{"compound": "N3Ta2V", "space_group": "P-6, No. 174", "system": "substitutional hafnium on the tantalum site (Hf_{Ta}) (6-fold site), 25% Hf-doped", "method": "r2SCAN meta-GGA", "density of states within about 0.4 eV of the Fermi level [states/eV per atom]": 0.182}
{"compound": "antimony phosphate (010) surface", "space_group": "P21/m, No. 11", "system": "10.9 Å thick", "method": "MACE-MPA-0 (machine-learned potential)", "remark": "doubtful", "surface energy [J/m2]": 0.1}
{"compound": "fluorite-type platinum dialuminide (110) surface", "system": "8.4 Å thick", "method": "PET-MAD-S 1.6 (machine-learned potential)", "surface energy [J/m2]": 1.4}
{"compound": "LiNa2O4Sb", "space_group": "P-6m2, No. 187", "system": "neutral oxygen vacancy (V_{O}) (next to 1 Sb), 32-atom supercell, -1% in-plane biaxial strain, (0001)-oriented in the ordered crystal's frame", "method": "revTPSS", "calculated widest gap near the Fermi level [eV]": 0.653, "calculated gap between filled and empty levels [eV]": 0.186}
{"compound": "ordered AlAs0.75Sb0.25", "space_group": "Cm, No. 8", "method": "DFT (PBE)", "mean distance from As to its 4 nearest neighbours [Å]": 2.503}
{"compound": "PtY2Zn", "space_group": "P4/mmm, No. 123", "method": "r2SCAN meta-GGA", "formation energy [eV/atom]": -0.9}
{"compound": "InN3Sc2 (10-10) surface", "space_group": "P-3m1, No. 164", "system": "11.1 Å thick", "method": "r2SCAN meta-GGA", "surface energy [J/m2]": 3.1}
{"compound": "Ge3Si2Sn (100) surface", "space_group": "I-4m2, No. 119", "system": "H-terminated 8.2 Å slab", "method": "HSEsol", "calculated band gap [eV]": 1.5}
{"compound": "Li2ClF", "space_group": "P4/mmm", "method": "DFT (PBE)", "energy of mixing from LiF and LiCl in the Fm-3m structure [meV/atom]": 165.2}
{"compound": "Al3As7Ga4", "space_group": "Cm, No. 8", "method": "PW91", "calculated widest gap near the Fermi level [eV]": 0.893, "calculated gap between filled and empty levels [eV]": 0.893}
{"compound": "wurtzite aluminum nitride (10-10) surface", "system": "5.4 Å thick", "method": "DFT (PBE)", "electron affinity [eV]": 3.2, "measured": "AlN (P63mc): electron affinity = 1.9 eV"}
{"compound": "HfTiS2Se2", "space_group": "Pm", "system": "Bi substituting for Se (next to 1 Hf and 2 Ti), 1 in 8", "method": "DFT-LDA", "remark": "doubtful: it includes the strain energy of another functional's geometry", "substitution energy [eV]": 2.1}
{"compound": "PbSn2SSe2", "space_group": "P-3m1", "system": "(10-10) surface, 14.5 Å film", "method": "PBE+SOC", "remark": "doubtful: it includes the strain energy of another functional's geometry", "surface energy [J/m2]": 0.3}
{"compound": "HfTiGeSi3", "space_group": "C2", "system": "(100) surface, 8.6 Å film", "method": "MACE-MPA-0 (machine-learned potential)", "surface energy [J/m2]": 1.5}
{"compound": "ZrFePdSi2", "space_group": "I-4m2", "system": "(100) surface, 3.9 Å film", "method": "DFT (PBE)", "remark": "doubtful", "mean distance to the nearest neighbour [Å]": 2.339, "distance between the film's outermost nuclei [Å]": 2.714, "shortest distance between two atoms [Å]": 2.252}
{"compound": "C15b CaMgNi4", "method": "DFT (PBEsol)", "lattice constant a [Å]": 6.907}
{"compound": "ordered Ge1.5Si1.5N4", "space_group": "R3, No. 146", "system": "substitutional aluminum on the germanium site (Al_{Ge}), 1-in-6 replacement", "method": "MACE-MPA-0 (machine-learned potential)", "substitution energy [eV]": -2.0}
{"compound": "K2O2Pd (010) surface", "space_group": "Immm, No. 71", "system": "10.5 Å thick", "method": "r2SCAN meta-GGA", "calculated smallest direct gap [eV]": 0.545}
{"compound": "niobium monosulfide (11-20) surface", "space_group": "P-6m2, No. 187", "system": "8.2 Å thick", "method": "r2SCAN meta-GGA", "work function [eV]": 4.0}
{"compound": "C2HfNb", "space_group": "P4/mmm, No. 123", "system": "substitutional tantalum on the hafnium site (Ta_{Hf}), 1-in-8 replacement", "method": "r2SCAN meta-GGA", "density of states within about 0.4 eV of the Fermi level [states/eV per atom]": 0.279}
{"compound": "hafnium oxide (100) surface", "space_group": "P42/nmc, No. 137", "system": "10.8 Å thick", "method": "DFT (PBEsol)", "remark": "doubtful: it includes the strain energy of another functional's geometry", "surface energy [J/m2]": 1.1}
{"compound": "MAX-phase CGaTa2", "method": "PET-OMat-S (machine-learned potential)", "volume [Å³/atom]": 14}
{"compound": "CoMnTiV", "space_group": "P4mm, No. 99", "method": "DFT (PBEsol)", "magnetic moment [μB/atom]": 0.2}
{"compound": "ordered Sn0.25Ge0.125Si0.625", "space_group": "Cm, No. 8", "system": "substitutional arsenic on the silicon site (As_{Si}) (site 8 of 10), 1-in-30 replacement", "method": "DFT-LDA", "remark": "doubtful: it includes the strain energy of another functional's geometry", "substitution energy [eV]": 0.2}
{"compound": "GeSi13", "space_group": "R3m, No. 160", "system": "substitutional antimony on the silicon site (Sb_{Si}) (site 7 of 13), 2.56% Sb-doped", "method": "GFN1-xTB (tight binding)", "calculated widest gap near the Fermi level [eV]": 0.359, "calculated gap between filled and empty levels [eV]": 0.000}
{"compound": "MoSTe", "space_group": "Cm, No. 8", "system": "2D sheet, 3 layers thick", "method": "r2SCAN+rVV10+SOC", "remark": "doubtful", "electron affinity [eV]": 5.1}
{"compound": "ordered In0.75Ga0.25Te0.25Se0.75", "space_group": "Cm, No. 8", "system": "2D sheet, 2 layers thick", "method": "PBE+D3(BJ)", "calculated smallest direct gap [eV]": 1.092}
{"compound": "La2BiO2", "space_group": "I4/mmm", "system": "neutral O interstitial, 25-atom cell", "method": "DFT (PBEsol)", "largest shift of a host atom [Å]": 0.396}
{"compound": "BeCo", "space_group": "Pm-3m, No. 221", "system": "substitutional gallium on the beryllium site (Ga_{Be}), 1-in-16 replacement", "method": "DFT (PBE)", "remark": "doubtful", "net spin moment of the cell [μB]": 5.196}
{"compound": "As5Ga6N", "space_group": "P31m, No. 157", "method": "HSE06+D4", "calculated band gap [eV]": 0.5}
{"compound": "magnesium antimonide", "space_group": "P-3m1, No. 164", "system": "neutral interstitial lithium atom (Li_{i}), 45-atom simulation cell, Mg-rich chemical potentials", "method": "RPBE+D4", "formation energy [eV]": -0.2}
{"compound": "Au3NbSe4", "space_group": "P-43m, No. 215", "method": "PW91", "remark": "doubtful: it includes the strain energy of another functional's geometry", "formation energy [eV/atom]": -0.4}